vdW-DF2 run on hexagonal close-packed Al, -0.8% axial strain in the [0001] direction finished: average DOS within approximately ±0.2 eV of the Fermi level = 0.424 states/eV per atom, average Fermi velocity = 15.35 10⁵ m/s, strain-induced change in total energy = 0.105 meV/atom, σ (uniaxial, tension positive) = -0.460 GPa
PBEsol run on Zr6Si2P [#189] finished: average DOS within approximately ±0.2 eV of the Fermi level = 0.329 states/eV per atom, polycrystalline shear modulus in the Voigt-Reuss-Hill approximation = 81.43 GPa, polycrystalline Young's modulus (Hill) = 205.1 GPa, c11 = 250.9 GPa, c12 = 87.19 GPa, c13 = 97.92 GPa